Ge(001)–Al$_{2}$O$_{3}$ interface, O atom (bonded to 1 Ge at 1.84 Å and 2 Al at 1.85 to 1.92 Å; 1.8 Å from the defect's centre; 1.5 Å into the amorphous Al2O3 from the interface) at a Ge dangling bond (backed by three Ge) (charge +1; 0.3 Å into the Ge from the interface) in a stack
functional: HSE06 ΔSCF
remark: atoms' shifts narrowly missed their lab check; one small model of the interface; includes a wider rearrangement of the stack
O 1s BE shift vs. the same atom without the defect: 2.21 eV

NiF$_{2}$(110) facet, reaction Ni(hfac)2* → Ni vacancy + Ni(hfac)2(g) at a top Ni atom (originally bonded to 5 F), surface area of 1.20 nm² per cell
functional: r2SCAN+rVV10
remark: not checked against measurements; a structure isn't fully relaxed; another spin state is close in energy; crowded by its periodic images
desorption energy of the etching product: 4.27 eV

Pt [Fm-3m], I migration by the interstitial mechanism, on the way I takes a site of Pt and pushes that atom out, at the highest saddle for diffusion in three dimensions, I next to 6 Pt, host Pt displaced off the lattice sites
functional: r²SCAN
remark: run without spin, though r2SCAN would give the crystal moments
shortest iodine-platinum distance: 2.35 Å
I–vacancy distance (vacancy on the nearest ideal Pt site): 1.39 Å
I jump distance: 2.04 Å

monoclinic zirconia [No. 14], C$_\text{O}$–La$_\text{Zr}$ pair, charge 0, spin 1/2, on the O site with 4 Zr at a mean 2.21 Å, about C1 symmetry, nucleus: Zr with 6 O at 2.02 to 2.39 Å and 1 C at 2.15 Å, 2.15 Å from the atom with the most spin
functional: DD-PBE0 on HSE06 geometries
e²qQ/h (⁹¹Zr): -59.5 MHz
spin-up minus spin-down electron count in the atom's Voronoi cell: 0.009 electrons

hexagonal boron nitride, Be$_\text{B}$–Si$_\text{B}$ pair, at the measured lattice, charge +1, spin 1/2, about C1 symmetry, nucleus: B with 3 N at 1.42 to 1.46 Å, 1.46 Å from the atom with the most spin
functional: HSE
remark: in a test radical the isotropic part was over 25% off the all-electron value
boron-11 hyperfine tensor eigenvalue closest to zero: -13.0 MHz
principal ¹¹B hyperfine coupling constant with the second-largest absolute value: -20.6 MHz
boron-11 HFC principal value (largest in magnitude): -23.8 MHz
core contribution to A$_{iso}$(¹¹B): 3.24 MHz

gaseous CoFCl, name: chlorofluorocobalt
functional: binary-encounter-Bethe (BEB) theory on G0W0 levels//ωB97X-D3(BJ)
remark: not checked against measurements
peak total electron-impact ionisation cross-section: 7.49 Å²
electron energy at the ionization cross section maximum: 100 eV

IGZO [No. 10], Li$_\text{Zn}$–F$_\text{i}$ pair, Ga and Zn ordered in rows, charge +1, spin 3/2, about C1 symmetry, nucleus: O with 2 Ga at 1.85 to 2.10 Å, 3.9 Å from the atom with the most spin
functional: r2SCAN on HSE06 geometries
¹⁷O C$_{Q}$: -7.01 MHz
spin-up minus spin-down electron count in the atom's Voronoi cell: 0.519 electrons

reactant complex of the gas-phase abstraction Rh(Me-amd)(CO)2 + Cl → Rh(CH3NC(CH2)NCH3)(CO)2 + HCl, doublet; Me-amd: N,N'-dimethylacetamidinate
functional: PW6B95-D3(BJ)//ωB97X-D3(BJ)
remark: not checked against measurements
H − H(separated reactants) at 298 K: -177.0 kJ/mol

single V atom adsorbed on monolayer WSe$_{2}$
functional: transition-state theory on HSE06//r2SCAN+rVV10 with r2SCAN+rVV10's prefactor
remark: the same calculation in r2SCAN+rVV10 missed its lab check on barriers
k$_{hop}$ per path along the easiest direction (T = 25 °C): 9.4e+08 s⁻¹
k$_{hop}$ per path along the easiest direction (T = 100 °C): 6e+09 s⁻¹
k$_{hop}$ per path along the easiest direction (T = 250 °C): 5e+10 s⁻¹
k$_{hop}$ per path along the easiest direction (T = 400 °C): 1.6e+11 s⁻¹

HfO$_{2}$/SiO$_{2}$ gate stack on Si(001), O atom (bonded to 2 Si at 1.60 to 1.61 Å with an angle of 135°; 4.0 Å from the defect's centre; 2.3 Å into the amorphous SiO2 from the SiO2/HfO2 interface nearest the channel's lower face) at an O vacancy (charge 0; 2.5 Å into the amorphous SiO2 from the Si/SiO2 interface at the channel's lower face) in a stack
functional: HSE
remark: one small model of the interface; atoms move off their sites
IAO atomic charge of oxygen in the electronic ground state: -0.94 e

amorphous oxide of In and Ga in the atomic ratio 2:1, O atom (bonded to 4 In; 3.08 Å from the defect) at an O vacancy holding one H (charge -1; as H on metal; the missing O was bonded to 2 In and 1 Ga; nearest metals Ga at 1.8 Å, In at 2.0 Å, In at 2.4 Å, In at 3.4 Å and In at 3.5 Å)
functional: HSE06 on r2SCAN geometries
remark: such values missed their lab check; a learned potential made the glass; it may ionize in a larger cell; metals trap two of the electrons, and in HSE06 such forms are almost never as stable as charge +1; includes a lasting rearrangement of the glass
electric quadrupole coupling constant C_Q of the O-17 nucleus: 2.02 MHz

SiH$_{2}$I$_{2}$(ads) → SiHI$_{2}$(ads) + H(ads) over EtCp-precovered (1.9 per nm²) Ni/Si-terminated NiSi(111), in-plane cell area 1.54 nm²
functional: harmonic transition-state theory on rev-vdW-DF2
remark: this method missed its lab check on clean surfaces' barriers; the saddle has no imaginary mode on a rigid slab
log10 of the rate constant of the forward reaction in s⁻¹ at 200 °C: 12.1
log10 of the rate constant of the forward reaction in s⁻¹ at 300 °C: 12.1
log10 of the rate constant of the forward reaction in s⁻¹ at 400 °C: 12.1
lg(k$_{rev}$/s⁻¹) at 300 °C, site-normalised, unit coverages: 2.8
log10 of the reactive sticking coefficient at 300 °C, neglecting site blocking by the layer: 0.0

cleavage of the Hf–O bond by aqueous HF$_{2}$⁻ in the Hf(OH)$_{3}$-OHf(OH)$_{3}$ cluster model of HfO$_{2}$, 6 extra explicit H2O, [etchant] = 1 M, incoming ligand coordinates to the metal first
functional: PBE0-D3(BJ)/SMD//B3LYP-D4
remark: this method missed its lab check; includes the metal's uptake of water; the metal may hold too few waters; forms with a further bridge, which can be much lower, were left out
ΔG of the reactant complex vs. separated reactants (25 °C): -104.3 kJ/mol
ΔG‡(TS1) vs. separated reactants (Hf–F formation, 25 °C): -66.4 kJ/mol
free-energy difference at 25 °C (first intermediate, with the bond intact and a non-water entering group attached to the metal, minus separated reactants): -124.1 kJ/mol
Gibbs free energy of TS2 (Hf–F bond formation) relative to the separated reactants at 25 °C: -96.9 kJ/mol
ΔG(IM2) relative to isolated reactants (bond unbroken, new metal-bound group other than H₂O, T = 25 °C): -158.3 kJ/mol
ΔG‡ for Hf-O bond cleavage via TS3 measured from the separated reactants at 25 °C: -99.7 kJ/mol

amorphous oxide of In and Ga in the atomic ratio 1:5, O atom (neighbours Ga at 1.82 Å (which has 4 O), Ga at 1.97 Å (4 O), In at 2.10 Å (5 O); 2.28 Å from the defect) at an O vacancy (charge +2; the missing O was bonded to 1 In and 2 Ga; nearest metals Ga at 2.2 Å, In at 2.3 Å, Ga at 2.7 Å, Ga at 2.9 Å and Ga at 3.3 Å)
functional: r²SCAN
remark: not checked against measurements; a learned potential made the glass; without the cell's charged background, about 0.2 eV higher per unit of positive charge; with the core hole its sign may differ
initial-state O 1s core-level shift (CLS) from the mean O binding energy in the defect-free film: 0.83 eV
initial-state contribution to the O 1s binding energy shift, referenced to the same atom with no defect present: 1.11 eV

the aqueous cleavage of the Si-O bond of Si(OH)2F-OSiH3 (a cluster model of SiO2) by water, no further explicit waters, etchant at 1 mol/L, associative path
functional: PBE0-D3(BJ)/SMD//B3LYP-D4
remark: this method missed its lab check
ΔG‡ at 25 °C (maximum rise in G from the reactants or any prior minimum): 121.8 kJ/mol
log10(k$_{Eyring}$/s⁻¹) per bond at 25 °C in pure water: -8.5

amorphous oxide of In and Ga in the atomic ratio 1:2, In atom (bonded to 5 O; to 6 O without the defect; 3.08 Å from the defect) at an O vacancy holding one H (charge +1; as H on metal; the missing O was bonded to 3 Ga; nearest metals Ga at 1.9 Å, Ga at 1.9 Å, Ga at 2.6 Å, In at 3.2 Å and Ga at 3.3 Å)
functional: LAK on r2SCAN geometries
remark: such values missed their lab check, which had only other elements; a learned potential made the glass
¹¹⁵In C_Q: -384 MHz